substrate-free SnO₂ film (tetragonal rutile, P42/mnm) with (110) orientation and 6 layers of cations, 2×1 cell, bare, 1 Ge_Sn per 43 Å² cell, dopants in the outermost cation layer; LDA on r2SCAN+rVV10 geometries (remark: the same calculation in r2SCAN+rVV10 missed its lab check); Ge segregation energy relative to the film centre, negative when favourable: -0.090 eV per Ge